Calculated properties

- VNi5In [P4/mmm], Zn substituting for Ni (10-fold site), 1 in 20: SevenNet-0 (machine-learned potential) substitution energy E$_{sub}$ -0.1 eV
- La$_{2}$PtAuZn$_{4}$ [No. 38], $\mathrm{Co_{Pt}}$ defect, on 1 of 4 sublattice sites: SevenNet-0 (machine-learned potential) substitution energy E$_{sub}$ 2.0 eV
- Y$_{4}$Zr$_{3}$O$_{12}$ [No. 2], $\mathrm{H_{O}}$ defect (site 1 of 6), on 1 of 24 sublattice sites: MACE-MPA-0 (machine-learned potential) substitution energy E$_{sub}$ 4.5 eV
- SnGeSeTe [No. 8], $\mathrm{P_{Se}}$ defect, on 1 of 9 sublattice sites: HSE06 (remark: doubtful: it includes the strain energy of another functional's geometry) substitution energy E$_{sub}$ 1.2 eV
- W$_{3}$MoCu$_{2}$Al$_{10}$ [No. 123], $\mathrm{Pb_{Al}}$ defect (next to 6 Al, 2 Cu, 1 Mo and 3 W), on 1 of 20 sublattice sites: PET-MAD-S 1.6 (machine-learned potential) substitution energy E$_{sub}$ 2.6 eV
- Sr$_{2}$PdCu$_{3}$Sn$_{4}$ [No. 21], $\mathrm{La_{Sr}}$ defect, on 1 of 6 sublattice sites: vdW-DF2 (remark: doubtful: it includes the strain energy of another functional's geometry) substitution energy E$_{sub}$ 0.0 eV
- Nb3Si2 [P4/mbm], Sr substituting for Nb (6-fold site), 1 in 18: PBEsol substitution energy E$_{sub}$ 3.0 eV
- hexagonal GaTe, $\mathrm{Ir_{Te}}$ defect, on 1 of 16 sublattice sites: r2SCAN+D3(BJ) substitution energy E$_{sub}$ 3.2 eV
- Ti$_{6}$ZnBi [No. 200], $\mathrm{Ge_{Bi}}$ defect, on 1 of 4 sublattice sites: rev-vdW-DF2 (remark: doubtful: it includes the strain energy of another functional's geometry) substitution energy E$_{sub}$ -1.7 eV
- Sn$_{6}$GeSi$_{5}$ [No. 6], $\mathrm{Sb_{Sn}}$ defect (site 3 of 6), on 1 of 12 sublattice sites: HSE06 (remark: doubtful: it includes the strain energy of another functional's geometry) substitution energy E$_{sub}$ 0.4 eV
- Rh$_{4}$Sn$_{3}$As [No. 6], $\mathrm{Pd_{Rh}}$ defect (next to 1 As, 2 Rh and 5 Sn), on 1 of 16 sublattice sites: AM05 (remark: doubtful: it includes the strain energy of another functional's geometry) substitution energy E$_{sub}$ -0.3 eV
- hP12-WB2 [P63/mmc], Ta substituting for W, 1 in 16: r2SCAN+rVV10 substitution energy E$_{sub}$ -1.2 eV